DFT results

r2SCAN+rVV10 on rescaled rev-vdW-DF2 geometries predicts that substitutional Zn at the Ni site 1.4 Å below the Al-terminated NiAl(100) surface (remark: the same calculation in rev-vdW-DF2 missed its lab check on pure metals) has a segregation energy E_seg with respect to the same type of site at a depth of 4.3 Å (negative if this site is favoured) of 0.00 eV.